First-principles data

Formula & Case & Theory & Remark & Result \\
\hline
SiN* + * → N* + Si* on Mo(321), with * a surface site & - & rev-vdW-DF2 & not checked against measurements & reaction energy (each species adsorbed separately) -0.45 eV \\
the reaction Ru(EtCp)(dmpd)* → Ru(cyclo[C(CH2CH2)CHCHCHCH])(dmpd)* + H* on Ru(10-11) & dmpd: 2,4-dimethylpentadienyl & r²SCAN+rVV10//rev-vdW-DF2 & this method puts whole depositions too far uphill & reaction energy (each species adsorbed separately) -3.84 eV \\
a-SiO$_{2}$ with an OH site density of 4.1 sites/nm² & reaction O-H* + InMe3 → O-InMe2* + CH4 (InMe3 = trimethylindium), 1.45 nm² cell & r²SCAN+rVV10 & not checked against measurements; one patch of a glass that a learned potential made; the slab has a lower form & reaction energy (from the separated reactants to the adsorbed products) -2.11 eV; reaction energy (from the separated reactants to the separated products) -1.96 eV; desorption energy of the gaseous product 0.15 eV \\
a-HfO$_{2}$ with an OH site density of 6.7 sites/nm² & reaction C6H15OSi* + H* → C6H16OSi at a full inhibitor layer of butyl(dimethylamino)dimethylsilane (bound by SiMe2(nBu)(NMe2) + H* → SiC6H15* + C2H7N; 2.5 per nm²), 1.19 nm² cell & r²SCAN+rVV10 & this method missed its lab check on layers' densities and losses; one patch of a glass that a learned potential made; other bonds change too & reaction energy (to the separated products) 1.75 eV; desorption energy of the gaseous product 1.48 eV \\